Within DFT-r2SCAN, a Ga atom (bonded to 4 O; 2.43 Å from the defect) at interstitial H (charge -1; as a hydroxyl; nearest metals Ga at 2.4 Å, Ga at 2.4 Å, In at 2.6 Å, In at 2.7 Å and In at 2.9 Å) in amorphous InGaZnO4 (cooled at 3 K/ps) (remark: not checked against measurements; a learned potential made the glass; metals trap two of the electrons, and in HSE06 such forms are almost never as stable as charge +1; without the cell's charged background, about 0.2 eV higher per unit of positive charge; with the core hole its sign may differ) is found to have an initial-state Ga 1s core-level binding energy shift relative to the Ga average in the defect-free film of -0.10 eV and an initial-state Ga 1s core-level binding energy shift relative to the same atom in the defect-free structure of 0.02 eV.